Computed values

TiRu3 (Pm-3m) by r2SCAN meta-GGA => volume 14.0 Å³ per atom
CaRu2Al3 (P4/mmm) by DFT (PBEsol) => lowest optical phonon at the zone centre (negative if imaginary) 99.19 cm⁻¹